ZrHfSSe₂Te, two-dimensional structure by HSEsol => VBM depth below vacuum 5.53 eV
keatite (SiO₂) (P4₃2₁2, No. 96), (001) slab, 9.1 Å thick film by WC (remark: doubtful: it includes the strain energy of another functional's geometry) => γ_surf 1.95 J/m^2 [measured: SiO2 (phase not stated): mean surface energy = 0.2577 J/m² (powder, filler surface in air, sum of dispersion and polar components, gravimetric wetting measurement)]
PbSiCTe (R3m), sheet, 1 layer by r2SCAN+rVV10 => cleaving energy 0.19 J/m^2
In₂PAs (Pmn2₁, No. 31), As-site Si (SiAs), 1 of 8 replaced by DFT-LDA (remark: doubtful: it includes the strain energy of another functional's geometry) => substitution energy E_sub 1.42 eV